First-principles data

Formula & Symmetry & Method & Result & experimental value \\
\hline
monoclinic disodium hydrogen phosphate & P2_1 & r2SCAN & calculated density 2.61 g/cm3; decomposition energy (negative if stable) -5 meV/atom; cohesive energy 4.58 eV/atom & Na2HPO4 (nahpolite, P21/m): density 2.58 g/cm³ \\
monoclinic Ti2CoS4 & C2/m & r2SCAN & calculated density 4.12 g/cm3; decomposition energy (negative if stable) -4 meV/atom; cohesive energy 5.04 eV/atom; DOS at the Fermi level 0.38 per eV per atom & - \\
hexagonal MgNa6Se4 & P6_3mc & r2SCAN+rVV10 & calculated density 2.92 g/cm3; decomposition energy (negative if stable) -5 meV/atom; cohesive energy 3.07 eV/atom & - \\
orthorhombic Cr2ClF5 & Pmn2_1 & r2SCAN+U & calculated density 3.70 g/cm3; decomposition energy (negative if stable) 81 meV/atom & - \\
tetragonal Rh12Fe3Ce & P4/mmm & r2SCAN & calculated density 11.24 g/cm3; cohesive energy 5.42 eV/atom; DOS at the Fermi level 0.865 per eV per atom & - \\
scheelite-type ZnCaF4 & - & r2SCAN & calculated density 3.97 g/cm3; cohesive energy 4.58 eV/atom & - \\
orthorhombic SnBa2OS3 & Ama2 & r2SCAN+rVV10 & calculated density 4.47 g/cm3; cohesive energy 4.82 eV/atom & - \\
cubic RhKRb2F6 & Fm-3m & r2SCAN & calculated density 4.02 g/cm3; decomposition energy (negative if stable) -17 meV/atom; cohesive energy 3.94 eV/atom & density 4.01 g/cm³ (elpasolite, powder) \\
rhombohedral Au5Pt17Sr3 & R3m & r2SCAN & calculated density 16.29 g/cm3; cohesive energy 5.15 eV/atom; DOS at the Fermi level 0.751 per eV per atom & - \\
Cr2F5 & C2/m & r2SCAN+U & calculated density 3.31 g/cm3 & - \\
LaIrGa2 & Cmcm & r2SCAN & calculated density 9.58 g/cm3; decomposition energy (negative if stable) 45 meV/atom; cohesive energy 4.97 eV/atom; DOS at the Fermi level 0.69 per eV per atom & - \\
cubic NiSr2LiH6 & Fm-3m & r2SCAN & calculated density 3.88 g/cm3; decomposition energy (negative if stable) 36 meV/atom; cohesive energy 2.89 eV/atom; DOS at the Fermi level 0.16 per eV per atom & - \\
ThSnF6 & P2 & r2SCAN & calculated density 5.78 g/cm3; cohesive energy 5.43 eV/atom & - \\
hexagonal cobalt(II,III) oxide & P6_3mc & r2SCAN & calculated density 6.18 g/cm3; decomposition energy (negative if stable) 117 meV/atom; cohesive energy 4.90 eV/atom & Co3O4 (Fd-3m): cohesive energy 3162 kJ/mol (298.15 K, atomisation enthalpy at 298 K); Co3O4 (spinel, Fd-3m): density 6.07 g/cm³ \\
monoclinic As4S4·2H2O & C2 & r2SCAN+D4 & calculated density 2.79 g/cm3; decomposition energy (negative if stable) 55 meV/atom & - \\
FeVO4 & Cmcm & PBE & calculated density 3.84 g/cm3; cohesive energy 5.66 eV/atom & FeVO4 (P-1): density 3650 kg/m³ \\
tetragonal KSbF4 & P-42_1m & r2SCAN+rVV10 & calculated density 3.65 g/cm3; cohesive energy 3.97 eV/atom & - \\
La3Ir2Au & R-3c & r2SCAN & calculated density 10.41 g/cm3; decomposition energy (negative if stable) 16 meV/atom; cohesive energy 5.74 eV/atom; DOS at the Fermi level 0.52 per eV per atom & - \\
rhombohedral HgNa4As2 & R-3m & r2SCAN+rVV10 & calculated density 3.80 g/cm3; decomposition energy (negative if stable) -24 meV/atom; cohesive energy 2.12 eV/atom & - \\
RbFeO2 & P41212 & r2SCAN+U & calculated density 4.15 g/cm3 & - \\
monoclinic CrInRb2Cl6 & P2_1/c & r2SCAN+U & calculated density 3.13 g/cm3; decomposition energy (negative if stable) 45 meV/atom & - \\
monoclinic RhTeBr & P2/m & r2SCAN+rVV10 & calculated density 7.20 g/cm3; cohesive energy 3.57 eV/atom; DOS at the Fermi level 0.444 per eV per atom & - \\
BaNiF6 & R-3m & r2SCAN & calculated density 4.78 g/cm3; decomposition energy (negative if stable) -142 meV/atom; cohesive energy 4.27 eV/atom & - \\
cubic Cr4FeCuS8 & F-43m & PBE & calculated density 4.02 g/cm3; decomposition energy (negative if stable) 1 meV/atom; cohesive energy 4.19 eV/atom; DOS at the Fermi level 0.11 per eV per atom & - \\
monoclinic gadolinium disulfide & P2_1/c & r2SCAN & calculated density 5.91 g/cm3; cohesive energy 5.29 eV/atom & GdS2 (phase not stated): density 5.98 g/cm³ (x-ray) \\
manganese metasilicate clinopyroxene & - & r2SCAN+U & calculated density 3.78 g/cm3; decomposition energy (negative if stable) -1 meV/atom & density 3.819 g/cm³ (primitive clinopyroxene) \\
monoclinic tantalum oxynitride & P2_1/m & r2SCAN & calculated density 10.82 g/cm3; decomposition energy (negative if stable) 75 meV/atom & - \\
Sr2CrMoO6 & Fm-3m & r2SCAN & calculated density 5.83 g/cm3; decomposition energy (negative if stable) -13 meV/atom; cohesive energy 5.75 eV/atom; DOS at the Fermi level 0.21 per eV per atom & - \\
triclinic Ag6Cs12F19 & P-1 & r2SCAN & calculated density 5.09 g/cm3; decomposition energy (negative if stable) 19 meV/atom; cohesive energy 3.43 eV/atom; DOS at the Fermi level 0.20 per eV per atom & - \\
tetragonal SnMgBa & P4/nmm & r2SCAN & calculated density 4.67 g/cm3; cohesive energy 3.03 eV/atom; DOS at the Fermi level 0.09 per eV per atom & - \\
GdNiZnGa3 & Cmcm & r2SCAN+rVV10 & calculated density 8.22 g/cm3; decomposition energy (negative if stable) 8 meV/atom; cohesive energy 3.88 eV/atom; DOS at the Fermi level 0.25 per eV per atom & - \\
orthorhombic MoPrO3 & Pnma & r2SCAN+U & calculated density 7.11 g/cm3; decomposition energy (negative if stable) -67 meV/atom & - \\